Simulation summary

At the rev-vdW-DF2 level, a sheet of Ta2PdS6 (space group C2/m) (1 layer) shows an energy of cleavage of 0.44 J m⁻².

According to DFT-r2SCAN, the (001) surface of ZrTiO4 (space group P2/c) (5.1 Å film) has an electron affinity of 2.93 eV.

At the DFT-r2SCAN level, a neutral Zr-on-Sn antisite in Zr6AlSn (space group Pm-3) (32-atom cell) shows a mean radial displacement of the defect's first coordination shell (positive outward) of -0.035 Å and a largest host-atom relaxation distance of 0.062 Å.

At the PBE+D3(BJ) level, a neutral Te vacancy (VTe) in Al2TeSe (space group #160) (28-site supercell, all Δμ = 0 relative to the elemental phases) shows a formation energy of 1.89 eV.

At the PET-OMAD-S (machine-learned potential) level, a neutral In-on-As antisite (site 1 of 5) in In3Ga5As8 (space group Amm2) (32-atom cell, from the pure elements) shows a formation energy of 1.98 eV.

At the DFT-PBE level, the (110) surface of NbPt2 (space group Immm) (9.1 Å film) shows a specific surface energy of 1.91 J m⁻².

At the DFT-r2SCAN level, Zn substituting for Ga (ZnGa) (5-fold site) in YPtGa3 (space group #119) (1 in every 15 substituted) shows a D(E) averaged from about 0.4 eV below to about 0.4 eV above E_F of 0.396 states/eV per atom.

According to PBE+D3(BJ), CdO (001) (space group #225) (21.5 Å thin film) (remark: doubtful: it includes the strain energy of another functional's geometry) has a specific surface energy of 0.92 J m⁻². When CdO (Fm-3m) is measured, the mean surface energy is 0.5 J/m² (rough surface enthalpy from heat of dissolution of powder, heat of solution calorimetry).

At the GFN1-xTB (tight binding) level, GeSi7 (space group Pmm2) shows an average volume per atom of 22.3 A^3/atom.

According to PET-OMat-S (machine-learned potential), CaHfNP (space group #160) has a lowest q = 0 optical phonon frequency ν_opt (minus sign if imaginary) of 116.2 cm-1.

At the DFT (LDA) level, a neutral Li interstitial (Li(i)) in LaYCl6 (space group #174) (24-atom supercell) shows a theoretical largest energy gap near the Fermi level of 4.074 eV and a theoretical energy of the lowest unoccupied state relative to the highest occupied state of 0.000 eV.

According to DFT-r2SCAN, the (010) surface of MgZn3O4 (space group Cm) (6.5 Å film) has an ionisation energy of 6.08 eV.

At the DFT-PBE level, Cd substituting for Al (CdAl) (site 2 of 5) in GaAl5N5P (space group #156) (1 in every 15 substituted) (remark: doubtful: it includes the strain energy of another functional's geometry) shows a substitution energy of 2.83 eV.

At the WC level, SrAlSi (11-20) (space group #187) (10.6 Å thin film) shows a D(E) averaged from about 0.2 eV below to about 0.2 eV above E_F of 0.428 states/eV per atom.

According to DFT-PBE, Fe4Co (space group #166) has an average volume per atom of 11.6 A^3/atom.

At the DFT-PBE level, RuNiSi4 (100) (space group #12) (12.5 Å thin film) shows an average nearest-neighbor distance of 2.341 Å, a geometric slab thickness excluding atomic radii of 10.82 Å and a minimum interatomic distance of 2.300 Å.

At the DFT-PBE level, a neutral O vacancy (site 2 of 2) in SiCO4 (space group C2221) (24-atom cell, from the pure elements) shows a formation energy of 4.15 eV.

According to SevenNet-l3i5 (machine-learned potential), TiFeSb4 (space group #97) has an E_f of -0.11 eV atom⁻¹.

According to DFT-PBEsol, CoAgSb2 (10-10) (space group #164) (10.4 Å thin film) (remark: doubtful: it includes the strain energy of another functional's geometry) has a specific surface energy of 0.95 J m⁻².

According to DFT-r2SCAN, GaAlBAs3 (11-20) (space group #156) (7.7 Å thin film) has an average nearest-neighbor distance of 2.239 Å, a geometric slab thickness excluding atomic radii of 6.586 Å and a minimum interatomic distance of 2.040 Å.

According to PET-OMat-S (machine-learned potential), Ti2N (001) (space group #141) (8.7 Å thin film) has a specific surface energy of 1.86 J m⁻².

At the DFT-PBEsol level, C substituting for O (CO) in anti-ThCr2Si2-type La2BiO2 (C doping level: 10%) shows an a of 4.032 Å, a unit-cell parameter c of 14.36 Å, an avg. dopant–NN distance (4 neighbors) of 2.344 Å and a relative change in volume per atom of 2.278 %.

According to DFT-PBE, In substituting for Si (InSi) in Ge5Si (space group #8) (+1.5% biaxial strain in the (11-20) plane (cubic {110}), 1 in 4 substituted) has an a of 7.104 Å, a length of lattice vector b of 4.064 Å, a unit-cell parameter c of 10.03 Å, an avg. dopant–NN distance (4 neighbors) of 2.610 Å and a relative change in volume per atom of 1.158 %.

At the DFT-PBEsol level, HfTaNbC3 (010) (space group #44) (6.7 Å thin film) shows an average nearest-neighbor distance of 2.178 Å, a geometric slab thickness excluding atomic radii of 4.604 Å and a minimum interatomic distance of 2.081 Å.